Calculated properties

Al1 B1 Co1 (Pnma) was studied in r²SCAN, where its magnetic moment equals 0.00 μ_B/atom. Within HSE06 with spin-orbit coupling, As1 Bi3 Mg6 (Ia-3) is found to have an offset of the lowest direct bandgap above the fundamental bandgap (HSE06 hybrid functional with spin–orbit interaction) of 0.00 eV and an Eg(HSE06) − Eg(HSE06+SOC) of 0.55 eV. Within r²SCAN, As5 Ca3 Fe3 P1 (P-1) is found to have a magnetic moment of 0.00 μ_B/atom. Ag1 La2 Nb1 (Fm-3m) (nonmagnetic calculation) was studied in r²SCAN, where its ΔHf equals 0.34 eV per atom. Within r²SCAN, Al2 Fe1 Y1 (Cmcm) is found to have a cell volume per atom of 18.4 A^3/atom. Ga1 N5 Sc4 (I4/m) was studied in r²SCAN, where its ΔHf equals -1.73 eV per atom. Within r²SCAN, Os3 Ru6 Sb4 Ti7 (R-3m) is found to have a magnetic moment of 0.00 μ_B/atom. Mg1 P2 Si1 (P21/c) was studied in r²SCAN, where its ΔHf equals -0.36 eV per atom. Fe1 O6 Rh1 S1 (P21/c) was studied in r2SCAN+U+rVV10 (remark: the magnetic order is undecided), where its magnetic moment equals 0.06 μ_B/atom. O1 V1 (P63/mmc) (transition: Néel) was studied in r2SCAN+U fit to orders, where its θCW (fit to energies of magnetic configurations) equals -2759 K. Within r2SCAN+rVV10, Ge1 S4 (C2) is found to have a magnetic moment of 0.00 μ_B/atom. Within r2SCAN+U, Ni6 O8 Pt1 (Fm-3m) is found to have a ΔHf of -1.12 eV per atom. Cu4HgS3 (Amm2) was studied in HSEsol, where its cell volume per atom equals 17.0 A^3/atom. Ag2 Au4 Ra1 (C2/c) was studied in r²SCAN, where its crystal density equals 12.83 g/cc, its decomposition energy ΔEd (compound minus competing phases) equals 22 meV per atom, its cohesive energy (E_coh) equals 3.33 eV per atom and its density of states at the Fermi level equals 0.29 per eV per atom. Within r²SCAN, Ge1 Mn3 Mo2 (P63/mmc) is found to have a maximum local magnetic moment of 2.61 μ_B, a magnetization of 0.00 T, a spin polarization ratio at the Fermi energy (absolute value) of 0.00 % and an energetic preference for ferromagnetism over the lowest-lying alternative ordering of -79 meV per magnetic atom. CaB4O7 (Pmn21) was studied in r²SCAN, where its cell volume per atom equals 8.1 A^3/atom.